DFT results

bare monoclinic-phase HfO2 (-111) substrate, surface O atom (bonded to Hf, and to Hf of the adsorbate; 0.6 Å above the adsorbate-free surface's top heavy atom) beside the adsorbed product of the step Hf(NMe2)3* → Hf(NMe2)2* + NMe2* (earlier: Hf(NMe2)4 dissociates at its bond to NMe2), θ = 0.76 nm⁻²; r2SCAN ΔSCF on r2SCAN+rVV10 geometries (remark: its lab check passed, but had no case like this; the product may have lower forms); O 1s binding energy (referenced to the vacuum level of the adsorbate-free surface, calibrated to one measured line) 534.86 eV; O 1s binding energy shift relative to the substrate peak -0.63 eV; initial-state O 1s chemical shift referenced to the substrate signal -0.60 eV; ΔBE_final(O 1s) vs. substrate peak -0.03 eV
hydroxylated anatase TiO2(001), with 4.7 terminal OH per nm², surface O atom (bonded to H and 2 Ti; donating an H bond to O; 1.2 Å below the adsorbate-free surface's top heavy atom; one of 2 alike) beside the adsorbed product of the step O-H* + Zr(NMe2)4 → O-Zr(NMe2)3* + HNMe2, coverage 0.78 per nm²; PBEsol ΔSCF on r2SCAN+rVV10 geometries (remark: its lab check passed, but had no case like this; the real surface's full reconstruction is left out; the product may have lower forms); O 1s binding energy (referenced to the vacuum level of the adsorbate-free surface, calibrated to one measured line) 536.55 eV; O 1s binding energy shift relative to the substrate peak 0.87 eV
bare α-Al2O3(0001), surface O atom (bonded to 3 Al, and to C of the adsorbate; level with the adsorbate-free surface's top heavy atom) beside intact adsorbed C2H2, coverage 0.73 per nm²; PBEsol ΔSCF on r2SCAN+rVV10 geometries; O 1s binding energy (referenced to the vacuum level of the adsorbate-free surface, calibrated to one measured line) 537.19 eV; O 1s binding energy shift relative to the substrate peak 1.72 eV
α-cristobalite SiO2(101) with 4.9 single silanols per nm², O atom (in H5O3Si2; bonded to O and Si; accepting an H bond from O) of the adsorbed product of the step O-SiH2(SiH3)* + O3 → O-SiH(SiH3)(OOOH)* (earlier: Si3H8 binds at O-H and loses SiH3 as SiH4), coverage 0.61 per nm²; PBEsol ΔSCF on r2SCAN+rVV10 geometries (remark: its lab check passed, but had no case like this; the product may have lower forms; less sure, as electrons probably drifted into a level that the hole pulls down); O 1s binding energy (referenced to the vacuum level of the adsorbate-free surface, calibrated to one measured line) 538.46 eV; O 1s binding energy shift relative to the substrate peak 0.52 eV